Calculated properties

Q: What does DFT (PBEsol) give for the (100) face of monoclinic Al4N3F3 (C2) (t_film = 12.2 Å)?
A: The nearest-neighbor distance averaged over all atoms is 1.857 Å, the slab thickness between the outermost nuclei is 11.49 Å and the minimum atomic pair distance r_min is 1.799 Å.